Calculated properties

At the optB88-vdW//r2SCAN+rVV10 level, the reaction O-H* + Ru(cymene)(chd) → O-Ru(chd)(cymene·H)* (Ru(cymene)(chd) = (1,3-cyclohexadiene)(p-cymene)ruthenium) on hydroxylated monoclinic ZrO2(-111) with 4.5 bridging OH nm⁻² (simulation cell cross-section 1.33 nm²) (remark: r2SCAN+rVV10 missed its lab check on barriers; a lower path may exist) shows an energy barrier with respect to the adsorbed state of 1.55 eV and a ΔETS (vs. separated reactants) of 0.25 eV.